amorphous InGaZnO4 of low density (5.53 g/cm³), O atom (neighbours Ga at 1.87 Å (which has 4 O), Ga at 2.04 Å (4 O), In at 2.16 Å (4 O); 1.81 Å from the defect) at an O vacancy (charge +2; the missing O was bonded to 3 In and 1 Ga; nearest metals Ga at 2.1 Å, In at 2.3 Å, In at 2.6 Å, In at 2.6 Å and Ga at 3.3 Å), 1 eV broadening, energy scale calibrated to ZnO's measured peak; LAK with a full core hole on r2SCAN geometries (remark: not checked against measurements; a learned potential made the glass; includes a lasting rearrangement of the glass); absolute height of the 1st of 3 peaks in the oxygen K-edge absorption spectrum 1.48 Mb; maximum cross-section σ_max of O K-edge absorption peak 2 of 3 0.75 Mb; σ_peak (O K-edge XAS, peak 3 of 3) 0.44 Mb